Simulation summary

Compound	System	Theory	Remark	Result
elementary step Ru(CH2CHCHCH2)* + * → Ru* + CH2CHCHCH2* on Ru(10-15)	-	harmonic transition-state theory on RPBE//rev-vdW-DF2	-	log10 of the forward rate constant in s⁻¹ (200 °C) 4.5; log10 of the forward rate constant in s⁻¹ (300 °C) 6.0; log10 of the forward rate constant in s⁻¹ (400 °C) 7.1; log10 of the backward rate constant in s⁻¹ (300 °C, per site at unit coverages) 4.3
the reaction Sc(Cp)* + H* → Sc* + CpH* on Sc/Si-terminated ScSi(010) (axes c < a < b)	-	harmonic transition-state theory on optB88-vdW//rev-vdW-DF2	the same calculation in rev-vdW-DF2 missed its lab check on barriers; the program warned about an electronic state; the saddle is only one stage's, and another may be higher; DFT didn't follow the whole path	log10 of the forward rate constant in s⁻¹ (200 °C, per site at unit coverages) -10.5; log10 of the forward rate constant in s⁻¹ (300 °C, per site at unit coverages) -6.4; log10 of the forward rate constant in s⁻¹ (400 °C, per site at unit coverages) -3.6; log10 of the backward rate constant in s⁻¹ (300 °C, per site at unit coverages) 9.7
MoO2Br2* → MoOBr2* + O* on Mo(110) precovered with 7.1 CH3/nm²	supercell area of 1.12 nm²	harmonic transition-state theory on optB88-vdW//rev-vdW-DF2	the same calculation in rev-vdW-DF2 missed its lab check on clean surfaces' barriers; may be too fast, as any rise to the separated fragments isn't counted	log10 of the forward rate constant in s⁻¹ (200 °C) 3.0; log10 of the forward rate constant in s⁻¹ (300 °C) 4.7; log10 of the forward rate constant in s⁻¹ (400 °C) 5.9; log10 of the reaction probability per collision from the gas (300 °C, if the layer doesn't block it) 0.0
H transfer from CH3CH2OH* to Me-amd* to form HMe-amd* and CH3CH2O* on Rh(111)	HMe-amd: N,N'-dimethylacetamidine, Me-amd: N,N'-dimethylacetamidinate	harmonic transition-state theory on RPBE//rev-vdW-DF2	-	log10 of the forward rate constant in s⁻¹ (200 °C, per site at unit coverages) 3.8; log10 of the forward rate constant in s⁻¹ (300 °C, per site at unit coverages) 4.9; log10 of the forward rate constant in s⁻¹ (400 °C, per site at unit coverages) 5.7; log10 of the backward rate constant in s⁻¹ (300 °C, per site at unit coverages) 10.2
cyclo[CCH2CH2CHCHCH2CH2CH]_ad + O_ad → cyclo[CCH2CH2CHCCH2CH2CH]_ad + OH_ad on the (111) surface of Ir	-	harmonic transition-state theory on rev-vdW-DF2	this method missed its lab check on barriers	log10 of the forward rate constant in s⁻¹ (200 °C, per site at unit coverages) 1.7; log10 of the forward rate constant in s⁻¹ (300 °C, per site at unit coverages) 3.7; log10 of the forward rate constant in s⁻¹ (400 °C, per site at unit coverages) 5.2; log10 of the backward rate constant in s⁻¹ (300 °C, per site at unit coverages) 1.3
surface reaction CHCHCCCH(a) → CHCCCH(a) + CH(a) over Si-terminated IrSi(011) (axes b < a < c)	-	harmonic transition-state theory on rev-vdW-DF2	this method missed its lab check on barriers	log10 of the forward rate constant in s⁻¹ (200 °C) -5.2; log10 of the forward rate constant in s⁻¹ (300 °C) -2.0; log10 of the forward rate constant in s⁻¹ (400 °C) 0.1; log10 of the backward rate constant in s⁻¹ (300 °C, per site at unit coverages) 10.0
reaction AlCpI* → AlI* + (Cp)* on Al/Sc-terminated Al3Sc(111)	-	harmonic transition-state theory on r²SCAN+rVV10//rev-vdW-DF2	the same calculation in rev-vdW-DF2 missed its lab check on barriers	log10 of the forward rate constant in s⁻¹ (200 °C) 9.4; log10 of the forward rate constant in s⁻¹ (300 °C) 9.8; log10 of the forward rate constant in s⁻¹ (400 °C) 10.1; log10 of the backward rate constant in s⁻¹ (300 °C, per site at unit coverages) 5.3
elementary step CH4* + * → CH3* + H* on NbSi2(10-12) with Si termination	-	harmonic transition-state theory on rev-vdW-DF2	this method missed its lab check on barriers; the surface itself rearranges	log10 of the forward rate constant in s⁻¹ (200 °C) -0.4; log10 of the forward rate constant in s⁻¹ (300 °C) 1.4; log10 of the forward rate constant in s⁻¹ (400 °C) 2.7; log10 of the backward rate constant in s⁻¹ (300 °C, per site at unit coverages) 0.3; log10 of the reaction probability per collision from the gas (300 °C) -10.1
conversion of adsorbed Ti(NH3)F to adsorbed Ti(NH2)(HF) on the N/Ti-terminated TiN(100) surface	-	harmonic transition-state theory on rev-vdW-DF2	this method missed its lab check on barriers; only an estimate, as no saddle converged; a reactant or product has no intact minimum	log10 of the forward rate constant in s⁻¹ (200 °C) -4.3; log10 of the forward rate constant in s⁻¹ (300 °C) -1.1; log10 of the forward rate constant in s⁻¹ (400 °C) 1.1
the reaction CH3CCH* → CH2CCH* + H* on Al-terminated RuAl(100)	-	harmonic transition-state theory on optB88-vdW//rev-vdW-DF2	the same calculation in rev-vdW-DF2 missed its lab check on barriers; the program warned about an electronic state	log10 of the forward rate constant in s⁻¹ (200 °C) -1.8; log10 of the forward rate constant in s⁻¹ (300 °C) 0.7; log10 of the forward rate constant in s⁻¹ (400 °C) 2.5
dissociation of adsorbed CH2C(O)CHC(C)O into adsorbed CH2C(O)CHCC and O on Co(0001)	-	harmonic transition-state theory on rev-vdW-DF2	this method missed its lab check on barriers	log10 of the forward rate constant in s⁻¹ (200 °C) 3.2; log10 of the forward rate constant in s⁻¹ (300 °C) 5.0; log10 of the forward rate constant in s⁻¹ (400 °C) 6.3; log10 of the backward rate constant in s⁻¹ (300 °C, per site at unit coverages) -0.7
the reaction SiH2F* → SiHF* + H* on Si-terminated NiSi2(111)	-	harmonic transition-state theory on optB88-vdW//rev-vdW-DF2	the same calculation in rev-vdW-DF2 missed its lab check on barriers	log10 of the forward rate constant in s⁻¹ (200 °C) 4.6; log10 of the forward rate constant in s⁻¹ (300 °C) 5.9; log10 of the forward rate constant in s⁻¹ (400 °C) 6.8; log10 of the backward rate constant in s⁻¹ (300 °C, per site at unit coverages) 6.9
reaction Cu(iPr-amd)* → Cu(CH3CH(CH3)NC(CH3)NC(CH3)CH3)* + H* on Cu(111)	iPr-amd: N,N'-diisopropylacetamidinate	harmonic transition-state theory on r²SCAN+rVV10//rev-vdW-DF2	the same calculation in rev-vdW-DF2 missed its lab check on barriers	log10 of the forward rate constant in s⁻¹ (200 °C) 6.5; log10 of the forward rate constant in s⁻¹ (300 °C) 7.8; log10 of the forward rate constant in s⁻¹ (400 °C) 8.6; log10 of the backward rate constant in s⁻¹ (300 °C, per site at unit coverages) 5.0; log10 of the reaction probability per collision from the gas (300 °C) 0.0
reaction Co(CH3CH(CH3)NCHCNCH(CH3)CH3)(iPr-dad)* → Co(iPr-dad)* + CH3CH(CH3)NCHCNCH(CH3)CH3* on Si-terminated CoSi2(111)	iPr-dad: 1,4-diisopropyl-1,4-diazabutadiene	harmonic transition-state theory on rev-vdW-DF2	this method missed its lab check on barriers; close to its periodic image, so may depend on the cell's size; the barrier may be too low, as DFT didn't follow the whole path; the barrier may be far too high, as the path may not begin at the reactant's lowest pose; DFT didn't follow the whole path	log10 of the forward rate constant in s⁻¹ (200 °C) 4.6; log10 of the forward rate constant in s⁻¹ (300 °C) 6.0; log10 of the forward rate constant in s⁻¹ (400 °C) 7.0
the reaction Ni(tmeda)(C2H5)Cl* → Ni(tmeda)Cl* + C2H5* on Al/Ni-terminated NiAl(110)	tmeda: tetramethylethylenediamine	harmonic transition-state theory on optB88-vdW//rev-vdW-DF2	the same calculation in rev-vdW-DF2 missed its lab check on barriers	log10 of the forward rate constant in s⁻¹ (200 °C) 2.7; log10 of the forward rate constant in s⁻¹ (300 °C) 4.5; log10 of the forward rate constant in s⁻¹ (400 °C) 5.8; log10 of the backward rate constant in s⁻¹ (300 °C, per site at unit coverages) -3.2
SiH2I2* → SiHI2* + H* on Ru/Si-terminated RuSi(110) with the CsCl structure	-	harmonic transition-state theory on optB88-vdW//rev-vdW-DF2	the same calculation in rev-vdW-DF2 missed its lab check on barriers; the barrier may be too low, as DFT didn't follow the whole path; it probably has a faster way to split; the saddle is mainly another motion than the bond's breaking	log10 of the forward rate constant in s⁻¹ (200 °C) 9.8; log10 of the forward rate constant in s⁻¹ (300 °C) 10.2; log10 of the forward rate constant in s⁻¹ (400 °C) 10.5; log10 of the backward rate constant in s⁻¹ (300 °C, per site at unit coverages) 5.4; log10 of the reaction probability per collision from the gas (300 °C) 0.0